Simulation summary

Q: What does r2SCAN give for La2Cu2In (P4/mbm)?
A: The small-sphere absorption in water over the 400–700 nm range is 19 μm²/μm³ and the small-sphere absorption in water over the 700–1350 nm range is 6.3 μm²/μm³.

Q: What does r2SCAN give for Mg14ZrBi (P-6m2)?
A: The E_f is 0.0 eV atom⁻¹.

Task: estimate the r2SCAN result for FrHgF5 (Imma).
Answer: closest Hg–F contact distance 1.94 Å and closest Fr–F contact distance 3.02 Å

Task: estimate the r2SCAN result for BaCu2As2 (P4/nmm).
Answer: spectral position of the reflectivity minimum 580 nm and reflectivity at the dip 25 %

Q: What does r2SCAN give for La3Pt4Ga2 (C2/m)?
A: The reflectivity (450 nm) is 42 %, the reflectivity (550 nm) is 43 %, the reflectivity (633 nm) is 51 % and the reflectivity (650 nm) is 52 %.

Task: estimate the r2SCAN+rVV10 result for Ba3Zn2Bi4 (C2/m).
Answer: E_f -0.8 eV atom⁻¹

Task: estimate the r2SCAN result for Mg3Ru2PdSn3 (P-62m).
Answer: shear modulus 47.5 GPa, Young's modulus E 125 GPa, Poisson's ratio ν 0.32, theoretical density 7.69 g cm⁻³, bulk modulus 112 GPa and universal elastic anisotropy (A_U) 0.21

Q: What does r2SCAN give for Ce2Sc3Si4 (Pnma)?
A: The average Bader charge of Ce is 1.28 e, the average Bader charge of Sc is 1.47 e and the average Bader charge of Si is -1.74 e.